Crystal  Symmetry  Case  Functional  Remark  Result
Zn4S3Se  P-4m2  -  r²SCAN  -  static ε$_r$ 9
barium zinc silicide Ba$_2$ZnSi  Amm2, #38  -  GGA-PBEsol  without LO-TO splitting  highest phonon wavenumber at q = 0 (without LO–TO splitting) 247 cm⁻¹
beryllium mercury zinc telluride Be$_2$HgZnTe$_4$  Cm, #8  -  r²SCAN  without LO-TO splitting  highest phonon wavenumber at q = 0 (without LO–TO splitting) 454 cm⁻¹
Ag1 Sc1 Se4 Si1  I$\bar{4}$, #82  -  MS1  -  directionally averaged hole effective mass (harmonic mean) 1.700 m0
intermetallic BaCaAg$_2$Sn$_2$  Imm2, #44  -  MACE-MPA-0 (machine-learned potential)  -  lowest ω$_{opt}$(Γ) (< 0 if imaginary) 45.85 cm⁻¹
S2 Sc2 Te1  Cc, #9  -  GGA-PBEsol  -  calculated E$_{gap}$ 0.0 eV
S5 Se1 Ti3  Cm, #8  -  rVV10  -  lowest ω$_{opt}$(Γ) (< 0 if imaginary) 57.25 cm⁻¹
CuAu-ordered CuAlSe2  P-4m2  +0.8% uniaxial strain along [110]  vdW-DF-cx  doubtful: differences from other cells or methods may come from unequal k-meshes, smearings or other settings; without LO-TO splitting  highest phonon wavenumber at q = 0 (without LO–TO splitting) 372 cm⁻¹